DFT results

- tetragonal K5CdF8 (I-4): r2SCAN states at the Fermi level per eV per atom of its element (Cd 4d) 0.10, states at the Fermi level per eV per atom of its element (F 2p) 1.31